AuSbSe in C2/c was studied in r2SCAN+rVV10, where its bulk elastic modulus equals 41 GPa.
indium orthoarsenate in No. 63 was studied in r²SCAN, where its bulk elastic modulus equals 84 GPa.
Ti3Rh2Pt in P4/mmm was studied in r²SCAN, where its bulk elastic modulus equals 197 GPa.
Within r²SCAN, SrHg2O2Cl2 in No. 14 is found to have a bulk elastic modulus of 46 GPa.
BiPtGaO6 in No. 163 was studied in r²SCAN, where its bulk elastic modulus equals 151 GPa.
Within r²SCAN, Sr2PdCuN in No. 123 is found to have a bulk elastic modulus of 68 GPa.
Within r2SCAN+rVV10, AuAsTe in Pca21 is found to have a bulk elastic modulus of 40 GPa.
Ba2Zn2GeSi in No. 99 was studied in r²SCAN, where its bulk elastic modulus equals 34 GPa.
YMg2Au4Al in No. 166 was studied in r²SCAN, where its bulk elastic modulus equals 95 GPa.
BaPtSnSi2 in I4mm was studied in r²SCAN, where its bulk elastic modulus equals 85 GPa.
Within r²SCAN, Ca3AlP3 in No. 62 is found to have a bulk elastic modulus of 55 GPa.
Within r²SCAN, NbNi2B4 in No. 71 is found to have a bulk elastic modulus of 277 GPa.
Within r²SCAN, Sr4Mg3Ir2 in No. 12 is found to have a bulk elastic modulus of 29 GPa.
CoRh2TiO6 in No. 146 was studied in r2SCAN+U, where its bulk elastic modulus equals 223 GPa.
iron(II) orthogermanate in No. 88 was studied in r2SCAN+U, where its bulk elastic modulus equals 186 GPa. Experiment gives Fe2GeO4 (Fd-3m) a bulk modulus of 196 GPa.
Within r2SCAN+rVV10, ordered SnSe0.5S1.5 in No. 166 is found to have a bulk elastic modulus of 34 GPa.